First-principles data

HfGeSi<sub>4</sub>N<sub>8</sub> (#82); r2SCAN (remark: doubtful: it includes the strain energy of another functional's geometry); formation enthalpy -1.1 eV per atom
Cs<sub>2</sub>AgAuO<sub>2</sub> (#69); SevenNet-l3i5 (machine-learned potential); formation enthalpy -0.8 eV per atom
ordered PbZr<sub>0.5</sub>Ti<sub>0.5</sub>O<sub>3</sub> (#25), V<sub>O</sub><sup>0</sup> (next to 2 Zr), supercell of 30 atoms; PBEsol; average outward relaxation of the first-neighbor shell around the defect 0.024 Å; maximum displacement of a host atom from its unrelaxed position 0.155 Å
ZrHf<sub>2</sub>C<sub>3</sub> (#12); r2SCAN; D(E) averaged from about 0.4 eV below to about 0.4 eV above E<sub>F</sub> 0.130 states/eV per atom
tantalum carbide (TaC) (#216), (110) surface, 8.4 Å thick; PBEsol; WF 4.2 eV [experiment: TaC (Fm-3m): work function 3.93 eV (298 K)]
calcium diantimonide (CaSb<sub>2</sub>) (#63); r2SCAN; D(E) averaged from about 0.2 eV below to about 0.2 eV above E<sub>F</sub> 0.260 states/eV per atom
GaAlAs2 (P1), neutral Ga vacancy (site 1 of 2), 32-atom cell; PBEsol (remark: doubtful); total spin magnetic moment of the cell 0.022 Bohr magnetons; maximum local spin moment 0.002 Bohr magnetons
monoclinic KO<sub>3</sub>Cl(010) surface, 16.8 Å thick; r2SCAN; surface formation energy 0.2 J/m²
Si<sub>3</sub>GeSn<sub>2</sub>(100) surface (#44), 6.2 Å film with H-terminated surfaces; PBEsol; centre-to-centre vertical distance between the film's highest and lowest atoms other than hydrogen 4.230 Å; minimum interatomic distance excluding H atoms 2.338 Å
ordered Cs<sub>0.5</sub>Li<sub>0.5</sub>AuS (#12); PBE; Li–neighbour distance averaged over the 2 closest atoms 2.360 Å
SnPtTe<sub>4</sub>(100) surface (#12), 21.9 Å thick; r2SCAN; D(E) averaged from about 0.2 eV below to about 0.2 eV above E<sub>F</sub> 0.349 states/eV per atom
TiTaSi4 (F222), (110) surface, 8.3 Å film; PBEsol (remark: doubtful: it includes the strain energy of another functional's geometry); surface formation energy 2.7 J/m²
SRO (SrRuO<sub>3</sub>) (#63), N<sub>O</sub> (5-fold site), N doping level: 5.56%; PBEsol; D(E) averaged from about 0.4 eV below to about 0.4 eV above E<sub>F</sub> 0.622 states/eV per atom
CrZrO<sub>3</sub> (#62), N<sub>O</sub> (2-fold site), N doping level: 8.33%; PBE+U (remark: not the ground state); total spin magnetic moment of the cell 15 Bohr magnetons; maximum local spin moment 3.616 Bohr magnetons
ordered Mg<sub>0.75</sub>Cd<sub>0.25</sub>F<sub>2</sub> (#47), H<sub>i</sub><sup>0</sup>, supercell of 36 atoms; HSE03; theoretical width of the largest electronic gap close to E<sub>F</sub> 5.838 eV; theoretical E<sub>LUMO</sub> − E<sub>HOMO</sub> 0.000 eV
Al<sub>4</sub>N<sub>3</sub>P (#215), H<sub>i</sub><sup>0</sup>, 64-atom simulation cell, with respect to the elemental phases; PET-OMAD-S (machine-learned potential); E<sub>form</sub> 0.3 eV
NaNO2 (Imm2), (010) surface, 13.6 Å film; PBE (remark: doubtful: it includes the strain energy of another functional's geometry); surface formation energy 0.3 J/m²
Ta<sub>2</sub>GeTe(010) surface (#44), 7.2 Å thick; PBEsol; average distance from each atom to its closest neighbor 2.624 Å; z<sub>max</sub> − z<sub>min</sub> of the slab's atomic positions 5.776 Å; shortest interatomic distance 2.487 Å
germanium (Ge), (110) surface, 18.3 Å film with H-terminated surfaces; PET-MAD-S 1.6 (machine-learned potential); γ (relative to bulk and molecular H<sub>2</sub>) 0.448 J/m²
FeCoNiAl(110) surface (#99), 4.1 Å thick; PBEsol; average distance from each atom to its closest neighbor 2.352 Å; z<sub>max</sub> − z<sub>min</sub> of the slab's atomic positions 2.474 Å; shortest interatomic distance 2.285 Å
CuAl2-type Zr<sub>2</sub>Ni(101) surface, 4.1 Å thick; PBE; D(E) averaged from about 0.2 eV below to about 0.2 eV above E<sub>F</sub> 1.240 states/eV per atom
Zn2SnSiO6 (R3); PBEsol; mean electronic dielectric constant ε<sub>∞</sub> 4.458; mean long-wavelength refractive index 2.111; refractive index difference n<sub>e</sub> − n<sub>o</sub> -0.029
K2RbAu3Sb2 (R3m); PET-MAD-S 1.6 (machine-learned potential); atomic volume 32 Å3/atom
WMoS3Te (Imm2), neutral S-on-Te antisite, 24-atom cell, from the pure elements; r2SCAN+rVV10 (remark: doubtful: it includes the strain energy of another functional's geometry); E<sub>form</sub> -1.6 eV
NiCu2 (I4/mmm), neutral Ni vacancy, 27-atom cell; r2SCAN (remark: doubtful); D(E) averaged from about 0.4 eV below to about 0.4 eV above E<sub>F</sub> 0.637 states/eV per atom; spin polarization near E<sub>F</sub> -32.67 %; total spin magnetic moment of the cell 2.505 Bohr magnetons; maximum local spin moment 0.417 Bohr magnetons
magnesium oxide (MgO), (110) surface, 9.0 Å thick; HSE06; CBM depth below vacuum 2.1 eV [experiment: MgO (Fm-3m): electron affinity 1 eV]
zirconium nitride (ZrN), thin film exposing the (10-10) face, roughly 8 Å in thickness, outermost Zr sites occupied by Nb; PBE; WF 3.4 eV
BaPbN<sub>2</sub>C<sub>2</sub>S<sub>2</sub>Cl<sub>2</sub> (#6); rev-vdW-DF2; E<sub>mix</sub> (ref. BaNCSCl and PbNCSCl, both P21/m) 7.478 meV atom⁻¹
RhTaO<sub>4</sub>(110) surface (#109), 9.5 Å thick; SevenNet-l3i5+D3(BJ) (machine-learned potential); surface formation energy 1.5 J/m²
In2SeS (Pmn21), (100) surface, 4.0 Å film; HSE06@PBE; CBM depth below vacuum 3.9 eV
tetragonal strontium titanate(100) surface (#140), 11.0 Å thick; PBE (remark: doubtful: it includes the strain energy of another functional's geometry); surface formation energy 0.9 J/m²
InGaNAs(11-20) surface (#156), 5.6 Å thick; PBEsol; CBM depth below vacuum 4.7 eV